First-principles data

We ran DFT (PBEsol) on tetragonal TiGeO4 in P-421m ((2,2) superlattice) (remark: doubtful: two programs disagree under PBEsol) and found that its RI at 589 nm is 2.696 and its 193 nm extinction coefficient is 1.037.
We ran r2SCAN meta-GGA on TiW in Pm-3m (remark: doubtful: two programs disagree under PBEsol) and found that its RI at 589 nm is 2.501.